formula & space group & case & functional & remark & calculated band gap [eV] & measured \\
\hline
SrMg2H6 & P-31m & -2.25% biaxial strain in the (11-20) plane & HISS & - & 4.47 & - \\
tetragonal K$_2$TiBr$_4$Cl$_2$ & I4/mmm, #139 & - & HSE12s & - & 2.78 & - \\
orthorhombic ordered YSc$_{0.5}$In$_{0.5}$N$_2$ & Cmmm, #65 & at 2 GPa & r²SCAN & - & 1.26 & - \\
MgPdCuGa & F-43m & on the lattice of MgPdCuSi & GAM & - & 0.00 & - \\
tetragonal Y$_3$Au$_2$In & P4/mmm, #123 & -1% biaxial strain in the (100) plane & r²SCAN & - & 0.00 & - \\
tetragonal ordered In$_{0.5}$Al$_{0.5}$N & I-42d, #122 & -1.5% uniaxial strain along [001] & HSE06 & - & 2.53 & In0.5Al0.5N (alloy, wurtzite, P63mc): optical gap = 2.56 eV (film, sputtered on sapphire, degenerate n-type 10^20-10^21 cm-3, Burstein-Moss shifted) \\
orthorhombic ordered TiW$_{0.5}$Mo$_{0.5}$SSe$_3$ & Pmm2, #25 & +2% biaxial strain in the (010) plane, other dimensions held & rVV10 & - & 0.00 & - \\
hexagonal Nb$_4$B$_2$SnTe & P-6m2, #187 & +2.4% uniaxial strain along [11-20] & rev-vdW-DF2 & - & 0.00 & - \\
tetragonal RhAgCu$_4$ & P4/mmm, #123 & - & HISS & - & 0.00 & - \\
monoclinic ordered Sn$_{0.5}$SiGe$_{1.5}$N$_4$ & Pm, #6 & - & r²SCAN & - & 2.74 & - \\
monoclinic ordered Ge$_{0.125}$Si$_{0.875}$ & Cm, #8 & -2.4% biaxial strain in the (001) plane & HSE06 & - & 0.80 & - \\
orthorhombic Ti$_2$IrSi$_2$ & Immm, #71 & - & HSEsol & - & 0.00 & - \\
Nb2Ag & Fmmm & - & optB88-vdW & - & 0.00 & - \\
monoclinic ordered Si$_{0.5}$Sn$_{0.5}$ & Cm, #8 & at 3 GPa & HSE06 & doubtful & 0.24 & - \\
Zr4NiCu & Cmmm & - & HSE06 & - & 0.00 & - \\
orthorhombic HfSc$_3$Ni$_2$ & Fmm2, #42 & - & r²SCAN & - & 0.00 & - \\